Calculations on an isolated slab with 2 metal-atom layers built from bulk P42/nmc HfO₂ in the (001) orientation (clean slab with symmetry constraints, indexed to a 3.6 × 3.6 × 5.2 Å bulk cell) with r2SCAN+rVV10 (remark: not checked against measurements; keeps its phase only while its symmetry is held; the k-mesh can miss a band edge) yield an average ionization potential of the two surfaces of 7.70 eV, an electron affinity χ (two-surface average) of 3.20 eV and a calculated E_gap (counting any surface states) of 4.50 eV.
With rev-vdW-DF2, we obtain for H_ad on Cu(111) a shortest H-Cu distance (adsorbate H, surface Cu) of 1.74 Å.
With r2SCAN + harmonic transition-state theory, we obtain for an O monovacancy close to the am-Al₂O₃/beta-Ga₂O₃(2̄01) heterointerface (1.1 Å into the β-Ga2O3 from interface 1, total charge 0, reaction: the O vacancy + H2 → 2 H on its cations) (remark: one path at one site in one model; only H's modes are counted; no tunnelling; not checked against measurements) a ratio of forward rate constants for H and D, kf(H)/kf(D), at 125 °C of 2.1, a ratio of forward rate constants for H and D, kf(H)/kf(D), at 400 °C of 1.7, a kH/kD for the reverse reaction at 125 °C of 0.9 and a kH/kD for the reverse reaction at 400 °C of 1.0.
Calculations on the reaction Al(C2H5)3* → Al(C2H5)2* + C2H5* on Al-terminated θ-CuAl2(001) precovered with 15.7 Al per nm² (1.46 nm² cell) with r2SCAN+rVV10//rev-vdW-DF2 (remark: the same calculation in rev-vdW-DF2 missed its lab check on clean surfaces' barriers; the surface itself rearranges; no saddle, as the path falls straight to the products) yield an Ea along the proposed path (from the adsorbed reactant) of 0.01 eV and an energy of the highest point on the proposed path relative to the gas-phase reactant of -1.31 eV.
Calculations on an O atom (bonded to 4 In at 2.09 to 2.31 Å) in amorphous In-Ga oxide (In:Ga = 1:1) (defect-free, quenched sample 3) with HSE06 on r2SCAN geometries (remark: such values missed their lab check; a learned potential made the glass; the sign means little, as η is near 1) yield a ¹⁷O C_Q of 3.15 MHz.
With binary-encounter-Bethe (BEB) theory on Hartree-Fock orbitals with an ωB97M-V threshold, we obtain for gaseous BCl2(SMe) (name: dichloro(methanethiolato)borane) (remark: not checked against measurements) a maximum total electron-impact ionization cross section of 13.8 Å² and an electron energy at the peak of the ionisation cross section of 70 eV.
Calculations on the (41-54) twin boundary in hcp Ru with r2SCAN + Landauer transport (remark: this method missed its lab check) yield an ASR (area-specific resistance) of 0.624 fΩ m², a 1 − T̄ (T̄ = mean electron transmission probability) of 50.1 % and a ballistic Landauer conductance per unit area of 0.8030 ×10¹⁵ S/m².
With LAK + Landauer transport, we obtain for the asymmetric 50.1° grain boundary (2 -3 0)/(-2 8 -7) (Σ39) in fluorite CoSi2 (remark: the same calculation in r2SCAN missed its lab check on pure metals' clean boundaries; a lower structure may exist) an ASR (area-specific resistance) of 2.14 fΩ m², a R̄ (incident from (2 3̄ 0) grain) of 63.1 %, a R̄ (incident from (2̄ 8 7̄) grain) of 63.2 % and a ballistic Landauer conductance per unit area of 0.2946 ×10¹⁵ S/m².
Calculations on the etch step H2O2(g) → H2O (near the surface, with no covalent bond to it) + O (on the site's own Si and its neighbour Si), with the surface's Si-Si parted (the first reaction of H2O2 near the Si-O back bond of (*O)(*Si)(*SiH)SiH; O inserted in one of its back bonds) on Si(100)-(2×1), with one H on each dimer atom (1.18 nm² cell) with transition-state theory on r2SCAN+rVV10 (remark: this method missed its lab check on barriers; another bond may react more easily) yield a decadic logarithm of the barrier-crossing frequency per vacant site in s⁻¹ from the gas at 1 Torr and 25 °C of -0.4, a decadic logarithm of the barrier-crossing frequency per vacant site in s⁻¹ from the gas at 1 Torr and 250 °C of 0.8, a decadic logarithm of the barrier-crossing frequency per vacant site in s⁻¹ from the gas at 1 Torr and 600 °C of 1.7, a log₁₀[k(25 °C)/s⁻¹] for reaction from the adsorbed complex of 4.4, a log₁₀[k(250 °C)/s⁻¹] for reaction from the adsorbed complex of 7.9 and a log₁₀[k(600 °C)/s⁻¹] for reaction from the adsorbed complex of 9.7.
With HSE06 on r2SCAN geometries, we obtain for an O atom (bonded to 2 Ga and 2 Zn; 3.24 Å from the defect) at an O vacancy (charge 0; the missing O was bonded to 2 Ga and 1 Zn; nearest metals Zn at 1.4 Å, Ga at 1.6 Å, Ga at 2.6 Å, Ga at 3.2 Å and Zn at 3.5 Å) in melt-quenched amorphous InGaZnO₄ (quench rate 3 K/ps) (remark: such values missed their lab check; a learned potential made the glass) a ¹⁷O C_Q of -2.70 MHz.
With RPBE on r2SCAN geometries, we obtain for the recoil ejection of SiH from the surface of α-cristobalite SiO2(101) with 4.9 Si-H per nm² (SiH launched as a whole along the outward normal, its Si having 3 bonds to surface O and lying 1.35 Å below the outermost atom, 1.63 nm² surface cell, T = 0 K) (remark: not checked against measurements) an energy cost of removing a neutral SiH group with both fragment and surface held rigid of 15.01 eV.
Calculations on a nitrogen substitutional on oxygen next to a zinc monovacancy (N_O–V_Zn) in zinc oxide ZnO (charge -2, spin 1/2, about Cs symmetry, nucleus: O with 4 Zn at 1.95 to 2.03 Å, 3.06 Å from the atom with the most spin, mean of 2 alike) with HSE06 yield an integrated p spin density inside the atomic PAW sphere of 0.015 electrons.